DFT results

PBE run on monoclinic ordered Zr0.5Ti0.5Si2(110) surface (C2/m), film 3.5 angstroms in thickness (remark: doubtful: it includes the strain energy of another functional's geometry) finished: surface energy = 1.93 J/m2